* TmHoNa2Se4 (P2/m): r2SCAN+rVV10 E_f -1.99 eV/atom